Calculations on V3W2Mo3 (010) (Immm, No. 71) (8.7 Å film) with PET-OMAD-S (machine-learned potential) yield an E_surf of 3.03 J m-2.

Calculations on the (010) surface of HgZn2SSe2 (Cm) (8.0 Å film) with PET-MAD-S 1.6 (machine-learned potential) yield an E_surf of 0.34 J m-2.